Calculated properties

TmMoO4F (P2_1/c) / r2SCAN shifted to the HSE06 gap / refractive index at 589 nm (at 25° from c): 1.97 / refractive index at 589 nm (at 49° from a): 2.02 / refractive index at 589 nm (along b): 2.04
Na2FeAtO6 (P2_1/c) / r2SCAN+U shifted to the HSE06 gap / refractive index at 589 nm (at 26° from a): 3.29 / refractive index at 589 nm (nearly perpendicular to the ab plane): 3.34 / refractive index at 589 nm (at 27° from b): 3.38
Ag2Cd3(P2O7)2 (P-1) / r2SCAN shifted to the HSE06 gap / refractive index at 589 nm (at 57° from b): 1.76 / refractive index at 589 nm (at 42° from a): 1.77 / refractive index at 589 nm (at 24° from c): 1.78
NaBC6H3F5 (P2_1) / r2SCAN+rVV10 shifted to the HSE06 gap / refractive index at 589 nm (at 37° from a): 1.53 / refractive index at 589 nm (along b): 1.72 / refractive index at 589 nm (at 37° from c): 1.79
C7H11MnN2O4P (P21) / r2SCAN+rVV10 shifted to the HSE06 gap / refractive index at 589 nm (along b): 1.67 / refractive index at 589 nm (at 15° from a): 1.67 / refractive index at 589 nm (at 14° from c): 1.74
Pb4GeTeS4 (R3m) / r2SCAN shifted to the HSE06 gap+SOC / refractive index at 589 nm (across c): 4.83 / refractive index at 589 nm (along c): 5.08
CuMnCl6 (C2/m) / r2SCAN+U+rVV10 shifted to the HSE06 gap / refractive index at 589 nm (at 15° from a): 2.34 / refractive index at 589 nm (along b): 2.37 / refractive index at 589 nm (at 23° from c): 2.83
YBi3Te6 (P2_1/m) / r2SCAN shifted to the HSE06 gap+SOC / refractive index at 589 nm (at 30° from a): 4.27 / refractive index at 589 nm (along b): 4.22 / refractive index at 589 nm (at 50° from c): 4.39
GdZnAsO (P4/nmm) / r2SCAN shifted to the HSE06 gap / refractive index at 589 nm (across c): 3.46 / refractive index at 589 nm (along c): 3.16
KGdCuO3 (C2/m) / r2SCAN shifted to the HSE06 gap / refractive index at 589 nm (at 3° from c): 1.85 / refractive index at 589 nm (nearly perpendicular to the bc plane): 2.03 / refractive index at 589 nm (along b): 2.62
KLiMnBr4 (P2_1/m) / r2SCAN+U+rVV10 shifted to the HSE06 gap / refractive index at 589 nm (along b): 1.77 / refractive index at 589 nm (at 17° from c): 1.78 / refractive index at 589 nm (at 29° from a): 1.82
Cs2RbKV2O7 (C2/m) / r2SCAN shifted to the HSE06 gap / refractive index at 589 nm (at 36° from c): 1.75 / refractive index at 589 nm (along b): 1.84 / refractive index at 589 nm (at 23° from a): 1.85